Nb6V3O11 (niobium vanadium oxide) in C2 / r²SCAN+U / bulk modulus 173 GPa
Ba3N2 (barium nitride) in R-3c / r²SCAN+rVV10 / bulk modulus 45 GPa